Computed values

CsRh4Sb12 in Im-3, No. 204 by r²SCAN → theoretical density 7.96 g/cm^3, ΔE vs. competing phases 17 meV atom⁻¹, atomisation energy per atom 3.56 eV/atom, total density of states (TDOS) at EF 0.43 per eV per atom
Cu2BeGeSe4 in I-4, No. 82, (101) facet by r²SCAN (remark: may be polar) → γ_surf 0.5 J/m²
Mg2HgZnS4 in I-42m, No. 121 by G0W0 from r2SCAN (with r2SCAN's spin-orbit coupling added) → computed minimum direct band gap (G0W0+SOC) 3.28 eV, lowest direct bandgap relative to the fundamental bandgap (one-shot GW with spin-orbit interaction) 0.00 eV
CuAuSiO3 in Cm, no spin by r²SCAN → V/N 14 Å³/atom